First-principles data

[r2SCAN, of the electrons alone, at long wavelengths] BaCaH4 (P4/nmm): refractive index = 1.967, double refraction = 0.009
[r2SCAN, of the electrons alone, at long wavelengths] cadmium aluminate (Pnma, #62): refractive index = 1.929, double refraction = 0.038
[r2SCAN0, of the electrons alone, at long wavelengths] neodymium tantalate (C2/c, #15): refractive index = 1.977, double refraction = 0.092
[r2SCAN, of the electrons alone, at long wavelengths] samarium oxycarbonate (C2/c, #15): refractive index = 1.888, double refraction = 0.051